DFT results

Compound  Symmetry  Method  Remark  E_form [eV/atom]
Zn₆La₂SiGe  Amm2  DFT-r2SCAN  -  -0.52
cubic TaBiBa₂O₆  Fm3̄m  DFT-HSE06  -  -2.61
ScPd3B  Pm-3m  DFT-PBEsol  -  -0.56
Cu₄Ca₃Sr  P3m1  optB88-vdW  doubtful: it includes the strain energy of another functional's geometry  -0.18
Al₆Ni₅  Immm  SCAN  doubtful: it includes the strain energy of another functional's geometry  -0.73
GeClI  Pnma  rev-vdW-DF2  -  -0.78
Pt₄IrCo  Cmmm  MACE-MPA-0 (machine-learned potential)  -  -0.01
MoP2  Pa-3  DFT-PBEsol  -  0.22
MgIr₂Sc₄  R3̄m  PET-OMAD-S (machine-learned potential)  -  -0.64
Nb₂TaBa₄LiO₁₂  I4/mmm  vdW-DF-C09  doubtful: it includes the strain energy of another functional's geometry  -3.33
Ba2UMgS6  Fm-3m  SevenNet-l3i5 (machine-learned potential)  -  -1.62
MoTa₂S₅Se  Cm  r2SCAN+D3(BJ)  -  -1.14
Sn₄SiS₄Se₆  P3m1  DFT-r2SCAN  doubtful: it includes the strain energy of another functional's geometry  -0.40
Li₄Au  I4/m  DFT-PBEsol  -  -0.30
TaTiLaO₆  P3̄1c  DFT-PBEsol  -  -3.27
ZnCaPH  R3̄m  DFT-PBEsol  -  -0.73